Calculated properties

Calculations on a W-on-Hf substitution complexed with a C-on-O substitution in monoclinic HfO$_2$ (charge -1, spin 1/2, on the O site with 4 Hf at a mean 2.20 Å, about C1 symmetry, nucleus: Hf with 6 O at 2.04 to 2.27 Å and 1 C at 2.26 Å, 3.24 Å from the atom with the most spin) with HSE06 hybrid DFT (remark: hardly checked against measurements for such a metal; the isotropic part lacks core polarization) yield an A$_{iso}$(¹⁷⁷Hf) of -13.8 MHz and a ¹⁷⁷Hf anisotropic hyperfine parameter b (A∥ = a + 2b) of -1.11 MHz.